orthorhombic Na2PbI4 (space group Imma, #74) by PET-OMat-S (machine-learned potential) => ΔHf -1.08 eV/atom
trigonal BaTiAs2O8 (space group P-3, #147) by r2SCAN => ΔHf -2.31 eV/atom
tetragonal CaCuFeGe2 (space group I-4m2, #119), -1.2% biaxial strain parallel to (001) by r2SCAN (remark: not the ground state; doubtful) => mean atomic volume 17.2 Å³ per atom
orthorhombic VFeRhPt (space group Pmmm, #47), pressure: 6 GPa by LAK (remark: doubtful) => DOS near EF (about ±0.2 eV) 0.482 states/eV per atom, ⟨vF⟩ 4.016 10⁵ m/s, spin polarization near EF -70.09 %, max. atomic spin moment ms 3.285 Bohr magnetons
KSmTe2 (space group R-3m) by PBEsol => mean atomic volume 36.1 Å³ per atom
tetragonal HfFe2B2 (space group I4/mmm, #139), +0.75% biaxial strain parallel to (001) by MACE-MPA-0 (machine-learned potential) => ΔE vs. the undeformed cell 1.522 meV/atom, mean in-plane normal stress in the tension-positive convention 3.077 GPa
tetragonal Ti3MoRu2 (space group P4/mmm, #123) by SevenNet-0 (machine-learned potential) => VRH shear modulus G 42.20 GPa, Young's modulus (Voigt–Reuss–Hill average) 118.3 GPa, C11 268.9 GPa, C12 167.8 GPa, C13 165.7 GPa, C33 265.8 GPa
Li2UTe3 (space group C2/m) by HSE12 => total magnetic moment per atom 0.33 μ_B/atom